A (0001)-oriented slab of Co$_9$Nb$_2$Ta (film thickness ~12 Å, plane indexed on the ordered lattice) was studied in optB86b-vdW, where its work function φ equals 4.97 eV. a (110)-oriented CrGaIrRu surface [F$\bar{4}$3m] (8.4 Å slab) was studied in LDA (remark: not the ground state), where its work function φ equals 4.93 eV.